MgCr3Fe2O8 (Cm) by PBE+U -> formation energy from the elements -2.27 eV per atom
CoNiSi4 (P4/mmm) by r2SCAN -> density of states N(E) averaged over approximately EF ± 0.2 eV 0.175 states/eV per atom
Ni6GeSi (P4/mmm), -3% biaxial strain in the (001) plane by PBE -> perpendicular strain ε⊥ along the (001) normal 3.036 %
NbW (R-3m), at 12 gigapascals by LDA (VWN) (remark: doubtful: it includes the strain energy of another functional's geometry) -> H − H(Cmmm) 533.0 meV/atom
HfSSe, freestanding sheet by MS2 -> E_vac − E_VBM 6.06 eV
MnFe3 (P-6m2) by r2SCAN -> volume per atom 10.0 Å³/atom
Hf5CuSn3 (P63/mcm) by SevenNet-l3i5 (machine-learned potential) -> volume per atom 20.7 Å³/atom
AlB2-type TiB2 (P6/mmm) by PBEsol -> density of states N(E) averaged over approximately EF ± 0.2 eV 0.129 states/eV per atom
Co3PdSiGe (Pm) by PBE -> theoretical Eg 0.00 eV
CoPtNi2 (Pmmm) by r2SCAN+rVV10 (remark: doubtful: it includes the strain energy of another functional's geometry) -> formation energy from the elements -0.05 eV per atom
Al2PBi (R3m), +0.75% biaxial strain in the (11-20) plane by PBE -> volume per atom 26.7 Å³/atom
Sn3C2Ge (P3m1) by PET-OMAD-S (machine-learned potential) (remark: without LO-TO splitting) -> highest Γ-point phonon frequency 621 cm-1